Simulation summary

When Co2RhSi (space group P21/m, No. 11) is calculated with r2SCAN, the density is 8.77 g/cm³, the energy above competing phases is 41 meV/atom, the cohesive energy is 5.29 eV/atom and the states at Fermi level is 0.61 per eV per atom.
When Cu2MnTiO6 (space group P21/m, No. 11) is calculated with r2SCAN+U, the calculated least direct gap is 0.63 eV.
We ran r2SCAN+rVV10 on CoGa2VTe6 (space group R-3m) and found that its formation energy is -0.33 eV per atom.
When trigonal K3Na(SeO4)2 is calculated with r2SCAN, the formation energy is -1.54 eV per atom.
We ran r2SCAN on ErCoGe (space group Pnma) (remark: 4f moments left out) and found that its largest atomic moment is 1.21 μB, its magnetisation is 0.00 T, its size of the spin polarisation at Fermi level is 0.00 % and its lead of parallel spins over the best other order is -68 meV per magnetic atom.
We ran HSE06 on SrCdSb2O7 (space group Imma, No. 74) and found that its formation energy is -1.78 eV per atom.
When AcInSe2 (space group I41/amd, No. 141) is calculated with HSE06, the calculated band gap is 0.70 eV.
We ran r2SCAN on BaPt5In2 (space group Cmc21, No. 36) and found that its net magnetic moment is 0.00 μB per atom.
When 2H-WS2 is calculated with r2SCAN+D4, the shear modulus is 41 GPa and the Young's modulus is 100 GPa. When WS2 (P63/mmc) is measured, the Young's modulus is 302.4 GPa (monolayer).
When BN (space group R3m, No. 160) is calculated with HSE06+D3, the formation energy is -1.37 eV per atom. In experiments on BN (hexagonal (α, graphite-like), P63/mmc), the formation enthalpy is -252.3 kJ/mol.
When Mg3MoN4 (space group P-1, No. 2) is calculated with r2SCAN, the volume is 10.6 Å³ per atom.
We ran r2SCANh on PrY2H6 (space group Immm, No. 71) and found that its volume is 12.5 Å³ per atom.
When Eu3Cu2Se4 (space group C2/c) is calculated with r2SCAN, the volume is 24.5 Å³ per atom.
We ran r2SCAN+U on HoCoB5O10 (space group P21/c, No. 14) and found that its formation energy is -2.77 eV per atom.
When BaSrTiF6 (space group P21, No. 4) is calculated with r2SCAN+U, the net magnetic moment is 0.00 μB per atom.
When Sc6Ni8Ir8Si7 (space group Fm-3m, No. 225) (face: (1 1 1)) is calculated with r2SCAN, the surface energy of the lowest termination of (111) is 1.69 J/m² and the work function of the lowest termination of (111) is 4.72 eV.
When Mn2Co3Si (space group Cmmm, No. 65) is calculated with r2SCAN, the largest atomic moment is 3.30 μB, the magnetisation is 1.59 T, the size of the spin polarisation at Fermi level is 71 % and the lead of parallel spins over the best other order is 41 meV per magnetic atom.
When Y4Zn3In (space group R-3m, No. 166) is calculated with r2SCAN, the formation energy is -0.45 eV per atom.
We ran r2SCAN+rVV10 on Cr2RuSb6 (space group Pnnm, No. 58) and found that its largest atomic moment is 2.76 μB, its magnetisation is 0.00 T and its lead of parallel spins over the best other order is -90 meV per magnetic atom.
When MgPdBi2 (space group P-3m1, No. 164) is calculated with PET-MAD, harmonic, on a structure that the potential relaxed and DFT didn't, the lowest optical phonon at Γ (negative if imaginary) by a learned potential is 69 cm⁻¹, the highest phonon at Γ without the LO shift by a learned potential is 237 cm⁻¹, the lowest phonon among the waves that double the cell (negative if imaginary) by a learned potential is 41 cm⁻¹, the most imaginary phonon (negative, or 0 if there is none) by a learned potential is 0 cm⁻¹, the top of the phonon spectrum by a learned potential is 241 cm⁻¹ and the mean phonon frequency by a learned potential is 108 cm⁻¹.
We ran HSE06 on Cs3Sb2Br9 (space group P-3m1, No. 164) and found that its calculated band gap is 2.38 eV. Experiment gives it a band gap of 2.36 eV (trigonal).
We ran r2SCAN on SrCaNd2Co4 (space group Pmm2) and found that its density is 5.61 g/cm³, its energy above competing phases is 147 meV/atom and its states at Fermi level is 0.60 per eV per atom.
We ran r2SCAN+rVV10 on FeScGeSe5 (space group Cmc21, No. 36) and found that its formation energy is -0.79 eV per atom.
When ScIr6SnB (space group F-43m, No. 216) is calculated with r2SCAN, the volume is 14.4 Å³ per atom.